Simulation summary

Task: estimate the r²SCAN result for Ag_i diffusion in zinc-blende Si0.5Ge0.5 in F-43m (an ordered alloy, path: the lowest for long-range travel, charge +1) (remark: not checked against measurements).
Answer: migration barrier at a hydrostatic volumetric strain of -1.5% 0.415 eV, migration barrier at a hydrostatic volumetric strain of +1.5% 0.362 eV, activation energy for migration in the most favorable orientation, (001) biaxial strain of -2% 0.439 eV, activation energy for migration in the most favorable orientation, (001) biaxial strain of +2% 0.347 eV, lowest migration barrier over all orientations with uniaxial stress along [110] giving -1% strain 0.382 eV and lowest migration barrier over all orientations with uniaxial stress along [110] giving +1% strain 0.362 eV

Q: What does r²SCAN give for As_i diffusion in B1 magnesium oxide (path: the lowest for long-range travel, charge +3) (remark: not checked against measurements)?
A: The migration barrier at a hydrostatic volumetric strain of -1.5% is 1.967 eV, the migration barrier at a hydrostatic volumetric strain of +1.5% is 1.838 eV, the activation energy for migration in the most favorable orientation, (001) biaxial strain of -2% is 1.758 eV, the activation energy for migration in the most favorable orientation, (001) biaxial strain of +2% is 1.433 eV, the lowest migration barrier over all orientations with uniaxial stress along [110] giving -1% strain is 1.912 eV and the lowest migration barrier over all orientations with uniaxial stress along [110] giving +1% strain is 1.781 eV.

Task: estimate the r²SCAN result for vacancy-mediated W diffusion on the Ti sublattice in anatase (titanium dioxide) (path: the lowest for long-range travel along one line, charge -2) (remark: a rival form or path lies close; not checked against measurements).
Answer: migration barrier at a hydrostatic volumetric strain of -1.5% 2.759 eV, migration barrier at a hydrostatic volumetric strain of +1.5% 2.686 eV, hopping barrier for (001) biaxial strain of -2% 2.251 eV, hopping barrier for (001) biaxial strain of +2% 3.123 eV, lowest migration barrier over all orientations with uniaxial stress along [100] giving -1% strain 2.630 eV and lowest migration barrier over all orientations with uniaxial stress along [100] giving +1% strain 2.821 eV

Task: estimate the r²SCAN result for vacancy-mediated Si diffusion on the Zr sublattice in monoclinic zirconia (path: the lowest for long-range travel within one plane, charge -4) (remark: a rival form or path lies close; not checked against measurements).
Answer: migration barrier at a hydrostatic volumetric strain of -1.5% 4.285 eV, migration barrier at a hydrostatic volumetric strain of +1.5% 4.790 eV, hopping barrier for (001) biaxial strain of +2% 4.694 eV, migration energy at -1% strain under uniaxial stress along [100] 4.532 eV and migration energy at +1% strain under uniaxial stress along [100] 4.576 eV

Task: estimate the r²SCAN result for Be migration by the interstitial mechanism in alpha-quartz SiO2 in P3221 (path: the lowest for long-range travel along one line, charge +2) (remark: not checked against measurements).
Answer: migration barrier at a hydrostatic volumetric strain of -1.5% 0.494 eV, migration barrier at a hydrostatic volumetric strain of +1.5% 0.511 eV, hopping barrier for (001) biaxial strain of -2% 0.498 eV, hopping barrier for (001) biaxial strain of +2% 0.521 eV, lowest migration barrier over all orientations with uniaxial stress along [100] giving -1% strain 0.502 eV and lowest migration barrier over all orientations with uniaxial stress along [100] giving +1% strain 0.497 eV

Task: estimate the r²SCAN result for C_i diffusion in zircon-type hafnium silicate (path: the lowest for long-range travel along one line, charge -2) (remark: a rival form or path lies close; not checked against measurements).
Answer: migration barrier at a hydrostatic volumetric strain of -1.5% 1.103 eV, migration barrier at a hydrostatic volumetric strain of +1.5% 1.449 eV, hopping barrier for (001) biaxial strain of -2% 0.716 eV, hopping barrier for (001) biaxial strain of +2% 1.794 eV, lowest migration barrier over all orientations with uniaxial stress along [100] giving -1% strain 1.087 eV and lowest migration barrier over all orientations with uniaxial stress along [100] giving +1% strain 1.346 eV

Q: What does PBEsol give for F migration by the interstitial mechanism in W in Im-3m (path: the lowest for long-range travel) (remark: this method missed its lab check)?
A: The migration barrier at a hydrostatic volumetric strain of -1.5% is 0.365 eV, the migration barrier at a hydrostatic volumetric strain of +1.5% is 0.354 eV, the activation energy for migration in the most favorable orientation, (110) biaxial strain of -2% is 0.291 eV, the activation energy for migration in the most favorable orientation, (110) biaxial strain of +2% is 0.167 eV, the lowest migration barrier over all orientations with uniaxial stress along [100] giving -1% strain is 0.334 eV and the lowest migration barrier over all orientations with uniaxial stress along [100] giving +1% strain is 0.306 eV.

Task: estimate the r²SCAN result for Ti_i diffusion in monoclinic gallium oxide (path: the lowest for long-range travel along one line, charge +4) (remark: a rival form or path lies close; not checked against measurements).
Answer: migration barrier at a hydrostatic volumetric strain of -1.5% 0.855 eV, migration barrier at a hydrostatic volumetric strain of +1.5% 0.777 eV, hopping barrier for (001) biaxial strain of -2% 1.288 eV, hopping barrier for (001) biaxial strain of +2% 0.402 eV, migration energy at -1% strain under uniaxial stress along [100] 0.762 eV and migration energy at +1% strain under uniaxial stress along [100] 0.870 eV